Calculated properties

Na$_{2}$WO$_{4}$ (Fd$\bar{3}$m, cubic), (001) biaxial strain, ε$_{∥}$ = +2.4%, ε$_{⊥}$ = 0 by DFT (PBE) → directionally averaged hole effective mass (harmonic mean) 4.427 mₑ, ΔE vs. the undeformed cell 5.013 meV atom⁻¹, mean in-plane stress (negative in compression) 2.439 GPa
K$_{2}$TiF$_{6}$ (P$\bar{3}$m1, trigonal) by DFT (PBEsol) (remark: doubtful) → directionally averaged hole effective mass (harmonic mean) 5.934 mₑ
RbKH$_{4}$N$_{2}$ (Pm, monoclinic), ε_[100] = +0.75%, uniaxial by DFT (PBEsol) (remark: doubtful) → directionally averaged hole effective mass (harmonic mean) 1.482 mₑ
Pb2Ge2Se3Te (Pm) by rev-vdW-DF2 (remark: doubtful: the gap is so narrow that the bands may be inverted) → directionally averaged hole effective mass (harmonic mean) 0.254 mₑ